With r2SCAN meta-GGA, we obtain for Al on B's site next to O on N's site in h-BN in P63/mmc (at the measured lattice, charge -1) (remark: such values missed their lab check) an initial-state N 1s core-level binding-energy shift relative to the perfect crystal, averaged over 2 atoms 1.9 Å from the defect center of -2.01 eV, an initial-state N 1s core-level binding-energy shift relative to the perfect crystal, averaged over 2 atoms 2.6 Å from the defect center of -0.29 eV, an initial-state N 1s core-level binding-energy shift relative to the perfect crystal, averaged over 2 atoms 3.3 Å from the defect center of -0.26 eV, a ΔEB(N 1s) w.r.t. perfect bulk (initial-state approx., 1 atom, 3.4 Å from defect center) of -1.45 eV and an initial-state N 1s core-level binding-energy shift relative to the perfect crystal, averaged over 2 atoms 3.6 Å from the defect center of -1.58 eV.

With r2SCAN meta-GGA, we obtain for the Y–N complex (Y_Al–N_i) in wurtzite AlN (net charge -3 e) (remark: such values missed their lab check) a ΔEB(N 1s) w.r.t. perfect bulk (initial-state approx., 1 atom, 1.1 Å from defect center) of -3.17 eV, a ΔEB(N 1s) w.r.t. perfect bulk (initial-state approx., 1 atom, 2.1 Å from defect center) of -2.73 eV, an initial-state N 1s core-level binding-energy shift relative to the perfect crystal, averaged over 2 atoms 2.3 Å from the defect center of -2.10 eV, an initial-state N 1s core-level binding-energy shift relative to the perfect crystal, averaged over 2 atoms 3.0 Å from the defect center of -2.75 eV, a ΔEB(N 1s) w.r.t. perfect bulk (initial-state approx., 1 atom, 3.1 Å from defect center) of -1.77 eV and a ΔEB(N 1s) w.r.t. perfect bulk (initial-state approx., 1 atom, 3.3 Å from defect center) of -1.80 eV.

Calculations on the In–Ga complex (In_Ga–Ga_i) in hexagonal GaN (net charge +1 e) with r2SCAN meta-GGA (remark: such values missed their lab check) yield a ΔEB(N 1s) w.r.t. perfect bulk (initial-state approx., 1 atom, 0.2 Å from defect center) of 1.02 eV, a ΔEB(N 1s) w.r.t. perfect bulk (initial-state approx., 1 atom, 3.0 Å from defect center) of -0.12 eV, an initial-state N 1s core-level binding-energy shift relative to the perfect crystal (single atom 3.2 Å from the defect center, lower value of the 2 inequivalent sites at that distance) of 0.07 eV, an initial-state ΔEB(N 1s) w.r.t. perfect crystal (one atom at r = 3.2 Å from defect center, higher-valued of 2 site types at this r) of 1.02 eV, a ΔEB(N 1s) w.r.t. perfect bulk (initial-state approx., 1 atom, 3.3 Å from defect center) of 0.26 eV and a ΔEB(N 1s) w.r.t. perfect bulk (initial-state approx., 1 atom, 3.4 Å from defect center) of 0.29 eV.